Simulation summary

formula & space group & case & theory & remark & result \\
\hline
BiInSe$_3$ & R3m & isolated sheet, 2-layer & HSE06@PBE & doubtful & electron affinity 4.99 eV \\
Pb5S4Te & C2/m & (100) surface, 12.4 Å film & PBE & - & ionization energy 4.57 eV \\